According to GGA-PBEsol, monoclinic Ge2 Ni1 Pt1 Si2 Zr4 [Cm] has an average DOS within approximately ±0.4 eV of the Fermi level of 0.499 states/eV per atom, an arithmetic mean of the Voigt and Reuss shear moduli of 81.56 GPa, a Young's modulus (Voigt–Reuss–Hill average) of 210.1 GPa, a largest normal-mode wavenumber at the simulation cell's Brillouin-zone center of 413.2 cm-1, an alloy formation enthalpy from the C2/m parent compounds Zr2NiGeSi and Zr2PtGeSi of 5.794 meV/atom and a Poisson's ratio (Hill) of 0.288.
According to HSE, trigonal Br6 Cd1 Sb1 Tl1(11-20) [P312] (10.7 Å film) has an electron affinity χ of 3.49 eV.
At the MS-B86bl level, monoclinic Hf1 Mg3 N6 Ti2 [C2/m] shows a calculated widest band gap in the vicinity of the Fermi level of 0.777 eV and a calculated HOMO-LUMO gap of 0.777 eV.
At the r²SCAN level, orthorhombic Ir2 Sb2 Ta1 Y1(010) [Pmn21] (9.0 Å film) shows an average distance from each atom to its closest neighbor of 2.615 Å, a separation of the film's two opposite outermost atomic planes of 6.841 Å and a shortest nearest-neighbor distance of 2.422 Å.
According to r²SCAN, tetragonal B1 Cr1 O4 [I-4] has a maximum local spin moment of 1.033 μ_B.
At the HSE level, the P_S defect in triclinic C4 Hg1 N4 S4 Zn1 [P1] (1 in 8) (remark: doubtful: it includes the strain energy of another functional's geometry) shows a ΔE_sub of 1.49 eV.
At the rev-vdW-DF2 level, a neutral Pt vacancy in PtAs [P-3m1] (36-atom cell) shows an average DOS within approximately ±0.4 eV of the Fermi level of 0.425 states/eV per atom.
At the r²SCAN level, monoclinic Al1 Cu4 Ti2 W1(001) [P21/m] (11.3 Å film) shows an average DOS within approximately ±0.2 eV of the Fermi level of 0.709 states/eV per atom.
At the HLE17 level, the W_As defect in trigonal As2 Ge2 Te5 [P-3m1] (1 in 8) shows a total spin magnetic moment of the cell of 3 μ_B and a maximum local spin moment of 2.297 μ_B.
According to GGA-PBEsol, a neutral Ag vacancy in Ca2AgAl7 [P4mm] (40-atom cell, from the pure elements) has an E_f of 1.38 eV.
At the r²SCAN level, the (010) surface of InGa2BAs4 [Cm] (3.9 Å film) shows an E_surf of 0.42 J m-2.
At the HSE level, Mg2Hg4S2Te3Se [P1] shows a calculated band gap of 0.86 eV.
At the GGA-PBEsol level, the neutral Te_i defect in tetragonal Ge5 Te1 Y8 [I-4] (28-atom cell) shows an average DOS within approximately ±0.4 eV of the Fermi level of 0.624 states/eV per atom.
According to HSE12, the neutral V_Mo defect in tetragonal Mo2 Nb3 [I4/mmm] (25-atom cell) has an average DOS within approximately ±0.4 eV of the Fermi level of 0.676 states/eV per atom.
According to r²SCAN, monoclinic Fe3 Ni2 Pt4(100) [C2/m] (15.7 Å film) has an average DOS within approximately ±0.2 eV of the Fermi level of 0.686 states/eV per atom and a spin polarisation near the Fermi level of -57.07 %.
At the GGA-PBEsol level, InAlSe2 [C2/m] shows a V/N of 28.3 Å³ per atom.